DFT results

Compound  Space group  System  Functional  Density of states within about 0.4 eV of the Fermi level [states/eV per atom]
Sc$_3$S$_4$  P$\bar{1}$  O substituting for S (5-fold site), 1 in 16  r2SCAN  0.303